Simulation summary

Q: What does SevenNet-0 (machine-learned potential) give for Li₂AuAs (lithium gold arsenide) in Fm3̄m, #225 (remark: doubtful: the cell is unstable against strain in DFT)?
A: The C11 is 16.19 GPa, the C12 is 57.59 GPa and the C44 is 19.71 GPa.

Task: estimate the CHGNet 0.3.0 (machine-learned potential) result for elemental iron (Fe) in Fm3̄m, #225.
Answer: C11 31.18 GPa, C12 52.72 GPa and C44 67.38 GPa

Task: estimate the LDA result for SnZnO₂ (tin zinc oxide) in P4mm, #99.
Answer: C11 104.1 GPa, C12 95.24 GPa, C13 9.31 GPa, C33 20.38 GPa and C44 -7.72 GPa

Task: estimate the PET-OMAD-S (machine-learned potential) result for Ti6InPb in P-6m2.
Answer: C11 4.60 GPa, C12 254.1 GPa, C13 74.97 GPa, C33 183.3 GPa and C44 12.26 GPa

Q: What does LDA give for intermetallic CoSn in Pm3̄m, #221?
A: The C11 is 212.9 GPa, the C12 is 137.8 GPa, the C44 is 30.88 GPa, the Poisson's ratio from the Hill-averaged bulk and shear moduli is 0.404, the polycrystalline longitudinal sound velocity is 4.514 km/s and the transverse sound velocity v_t of the polycrystalline aggregate is 1.811 km/s.

Q: What does PET-OMAD-S (machine-learned potential) give for Y2Sc2BN5 in I4/mmm?
A: The C11 is 275.2 GPa, the C12 is 57.88 GPa, the C13 is 78.72 GPa, the C33 is 405.6 GPa and the C44 is -10.71 GPa.

Q: What does PBE give for titanium (Ti) in Im3̄m, #229 (remark: doubtful: the cell is unstable against strain in DFT)?
A: The C11 is 90.97 GPa, the C12 is 113.5 GPa and the C44 is 36.96 GPa.

Q: What does PET-MAD-S 1.6+D3(BJ) (machine-learned potential) give for CaZnF2I2 in R-3m?
A: The C11 is 16.99 GPa, the C12 is 5.31 GPa, the C13 is 11.59 GPa, the C33 is 33.05 GPa and the C44 is -15.30 GPa.